Calculations on a neutral nitrogen vacancy (VN) (site 5 of 7) in In3GaAl3N7 [No. 160] (42-atom supercell) with r2SCAN yield a mean outward shift of the defect site's first shell of neighbours of 0.014 Å and a largest shift of a host atom of 0.036 Å.
Calculations on titanium replacing hafnium (TiHf) (next to 9 Au and 1 Pd) in Hf2PdAu3 [No. 99] (1 out of 8) with HSE06 yield a density of states within about 0.4 eV of the Fermi level of 0.224 states/eV per atom.
With HSEsol, we obtain for a (11-20) surface slab of Y2CF2 (roughly 7 angstroms thick, using the ordered phase's crystallographic axes, outermost yttrium atoms replaced by scandium) an electron affinity of 1.81 eV.
With PBEsol, we obtain for the (100) surface of TaNiGe [Pnma] (6.2 Å film) a surface energy of 2.91 J/m2.
With HISS, we obtain for the (100) surface of CaCo2P2 [P4/nmm] (7.7 Å film) (remark: doubtful: it includes the strain energy of another functional's geometry) a surface energy of 1.31 J/m2.
With SevenNet-0 (machine-learned potential), we obtain for lithium replacing aluminum (LiAl) in Pd2Al [No. 62] (1 out of 8) a substitution energy of 1.06 eV.
With r2SCAN, we obtain for a (110)-oriented surface of AuGeP2 [No. 122] (3.9 Å thick layer) a mean distance to the nearest neighbour of 2.273 Å, a distance between the film's outermost nuclei of 2.505 Å and a shortest distance between two atoms of 2.244 Å.
With HSE06, we obtain for a neutral Te vacancy (site 2 of 2) in ScAgTe2 [P2/m] (32-atom cell) a theoretical widest gap near the Fermi level of 1.083 eV and a theoretical gap between filled and empty levels of 1.083 eV.
Calculations on Cd2SnO4 [C2/m] with HSE06 yield a theoretical smallest direct gap of 1.984 eV.
Calculations on a (11-20)-oriented surface of YAlCO [No. 166] (6.9 Å thick layer) with LDA yield an ionization energy of 3.76 eV.
With HSE06, we obtain for a (001)-oriented surface of MgSc6Ir5 [No. 71] (6.9 Å thick layer) (remark: doubtful: it includes the strain energy of another functional's geometry) a surface energy of 1.96 J/m2.
Calculations on a (110)-oriented surface of CaLaS2 [No. 123] (8.6 Å thick layer) with optB88-vdW (remark: doubtful) yield a work function of 2.31 eV.
Calculations on neutral zinc on the platinum site (ZnPt) (site 1 of 3) in Sr2Pt4Zn3Al [No. 115] (supercell size: 40 atoms, reference: pure elements) with AM05 (remark: doubtful: it includes the strain energy of another functional's geometry) yield a defect formation energy of 1.14 eV.
With HSE06, we obtain for a neutral molybdenum vacancy (VMo) (site 2 of 2) in MoNCl3 [No. 2] (supercell size: 40 atoms, reference: pure elements) (remark: doubtful: it includes the strain energy of another functional's geometry) a defect formation energy of 7.36 eV.
With r2SCAN, we obtain for a (010)-oriented surface of Hf3BSe3 [No. 11] (8.9 Å thick layer) a work function of 4.82 eV.
With r2SCAN, we obtain for Fe4CoGa2 [No. 166] (remark: doubtful) an elastic constant C44 of 50.28 GPa, a Poisson's ratio (Hill average) of 0.309, a longitudinal speed of sound in a polycrystal of 5.331 km/s, a transverse speed of sound in a polycrystal of 2.802 km/s and an elastic Debye temperature of 406.1 K.
With BEEF-vdW, we obtain for Mn8In [I4/mmm] (remark: doubtful: it includes the strain energy of another functional's geometry) an energy of formation of 0.22 eV/atom.
Calculations on LaYPd2 [No. 123] with HSE12s yield a density of states within about 0.4 eV of the Fermi level of 0.659 states/eV per atom.
Calculations on neutral gallium on the arsenic site (GaAs) (next to 1 Al and 3 Ga) in ordered Ga0.75Al0.25As0.5Sb0.5 [No. 1] (supercell size: 32 atoms, reference: pure elements) with PET-OMat-S (machine-learned potential) yield a defect formation energy of 1.58 eV.
Calculations on a (100)-oriented surface of Ti2Bi [No. 139] (10.2 Å thick layer) with HISS yield a density of states within about 0.2 eV of the Fermi level of 0.792 states/eV per atom.
Calculations on a neutral vanadium vacancy (Vac_V) in VRhSb [No. 216] (24-atom supercell) with AM05 yield a density of states within about 0.4 eV of the Fermi level of 0.784 states/eV per atom, a spin polarisation near the Fermi level of 52.82 %, a net spin moment of the cell of 2.977 μB and a largest spin moment on one atom of 0.609 μB.
Calculations on the (110) surface of TiNbMoZn [P4mm] (6.9 Å film) with LDA yield a density of states within about 0.2 eV of the Fermi level of 0.982 states/eV per atom.
With LDA, we obtain for Y3Co2Ni [No. 123] a density of states within about 0.2 eV of the Fermi level of 0.561 states/eV per atom, a spin polarisation near the Fermi level of 4.42 % and a largest spin moment on one atom of 0.822 μB.
With LDA, we obtain for a (100)-oriented surface of NiBi4 [No. 125] (6.5 Å thick layer) (remark: doubtful: it includes the strain energy of another functional's geometry) a surface energy of 0.54 J/m2.